First-principles data

When F<sub>6</sub>MgNiPb [P-31c] is calculated with r2SCAN+U, the hole mass (in the ab plane) is 2.6 m_e and the hole mass (along c) is 1.9 m_e.

We ran HSE06 on CuLaS<sub>2</sub> [P2<sub>1</sub>/c] and found that its computed band gap is 2.2 eV.

When BiNiO<sub>6</sub>Pu [P-31c] is calculated with r2SCAN+U, the sizes of spin moments (with spin-orbit coupling, Ni) is 1.67 μB and the sizes of spin moments (with spin-orbit coupling, Pu) is 1.10 μB.

We ran r2SCAN shifted to the HSE06 gap on Au<sub>2</sub>F<sub>8</sub>Hg [P4/mcc] and found that its refractive index at 589 nm (across c) is 1.71 and its refractive index at 589 nm (along c) is 1.82.

When PuS<sub>6</sub>Tl<sub>3</sub>Y<sub>2</sub> [C2/m] is calculated with r2SCAN+rVV10 shifted to the HSE06 gap, the refractive index at 589 nm (at 38° from b) is 2.61, the refractive index at 589 nm (at 42° from a) is 2.62 and the refractive index at 589 nm (at 38° from c) is 2.62.

When Er2Ni2Sn [P4/mbm] is calculated with r2SCAN, the states at the Fermi level is 0.54 per eV per atom.

We ran r2SCAN on PdSnSe4 [C2/m] and found that its r2SCAN gap without the coupling is 0.14 eV.

We ran r2SCAN on CoInLa<sub>2</sub>Sn [P4/mmm] and found that its volume is 27 Å³ per atom.

When Y6Ge2Te3S [C2/m] is calculated with HSE06, the computed band gap is 0.0 eV.

When CdPrTl [P6<sub>3</sub>/mmc] is calculated with r2SCAN, the bulk modulus is 58 GPa.

When Co<sub>2</sub>Mn [P-3m1] is calculated with r2SCAN, the net moment is 2.4 μB per atom.

When magnesium indium sulfide [I-42m] is calculated with r2SCAN+rVV10, the shear modulus is 17.6 GPa, the Young's modulus is 45.5 GPa, the Poisson ratio is 0.30, the density is 3.65 g/cm³, the hydrostatic bulk modulus is 36.6 GPa and the universal anisotropy index is 2.3. When MgIn2S4 (spinel, Fd-3m) is measured, the density is 4.132 g/cm³ (X-ray density).